According to r2SCAN, RhCu2Be2 (Cmmm, no. 65) has a calculated Eg of 0.00 eV.
At the r2SCAN level, La2CoCuGa6 (P4mm, no. 99) shows a ΔHf of -0.55 eV/atom.
At the r2SCAN level, Pt3Ge (I4/mcm, no. 140) shows a volume per atom of 15.3 Å³ per atom.
According to r2SCAN+rVV10, lanthanum diiodide (LaI2) (P-3m1, no. 164) has a ρ of 5.45 g/cm³, a formation energy ΔEcp relative to the most competing phases of 72 meV/atom, a cohesive energy (E_coh) of 3.96 eV/atom and a density of states at the Fermi energy of 0.71 per eV per atom.